DFT results

Formula; System; Theory; Remark; Separation between the B under attack and the departing C [angstrom]; Distance between the attacked B and the Br of the molecule [angstrom]; Distance of the transferred hydrogen atom from the molecule's bromine atom [angstrom]; Leaving C–transferred H separation [angstrom]
amorphous SiBCN with 8% H (modelled as Si28B24N54C8H10); reaction B-C + HBr → B-Br + H-C of one molecule with one B-C bond, at one 1.61 Å bond picked for a low transition state and for a low product, with the attacked B bonded to 2 N and 1 C, and the leaving C to 4 B at angles of 109°, 111° and 118° to the bond, in the product; r²SCAN+rVV10; the glass is a bond-switching model; 2.98; 2.03; 3.19; 1.08